Simulation summary

crystal & symmetry & case & method & result \\
\hline
ferroelectric lithium tantalate & - & (01$\bar{1}$5) surface & r2SCAN+rVV10 & E$_{surf}$ 1.60 J/m^2 \\
La$_2$Mg$_5$Zn$_{12}$ & R$\bar{3}$m & - & r2SCAN+rVV10 & B$_0$ 68 GPa \\